First-principles data

Co4Ni3Cu3 (P3m1), Al substituting for Co (site 3 of 4), 25% Al by r²SCAN -> density of states within about 0.4 eV of the Fermi level 0.835 states/eV per atom, spin polarisation near the Fermi level -53.42 %, net spin moment of the cell 6.28 μB, largest spin moment on one atom 1.913 μB
AgHS (Ama2), (110) surface, 4.3 Å film by r²SCAN -> distance between the film's outermost nuclei 4.867 Å, shortest distance between two atoms 1.348 Å
rock-salt magnesium selenide (Fm-3m), Si dopant on a Mg site (Si_Mg), substitution level 1/27 by PET-OMat-S (machine-learned potential) -> substitution energy 2.85 eV
CoNiSi4 (Pmmn), Cu substituting for Co, 1 in 4 by WC (remark: doubtful: it includes the strain energy of another functional's geometry) -> substitution energy 2.32 eV
IrAg2CuAl4 intermetallic (P3m1), (11-20)-oriented surface, 4.2 Å slab by HSE06 (remark: doubtful: it includes the strain energy of another functional's geometry) -> surface energy 1.23 J/m2
TaNi9Zn2 intermetallic (P4/mmm), Mg dopant on a Zn site (Mg_Zn), substitution level 1/8 by GGA-PBEsol -> lattice constant a 3.576 Å, lattice constant c 10.59 Å, mean distance from the doped site to its 12 nearest neighbours 2.545 Å, change in volume per atom 0.523 %
zirconium aluminum carbide Zr3AlC (Cmcm), Hf dopant on a Zr site (Hf_Zr) (15-fold site), substitution level 1/18 by BEEF-vdW (remark: doubtful: it includes the strain energy of another functional's geometry) -> substitution energy 0.00 eV
Li2O (dilithium oxide) (P42/mnm), (101)-oriented surface, 12.4 Å slab by r²SCAN -> calculated smallest direct gap 3.317 eV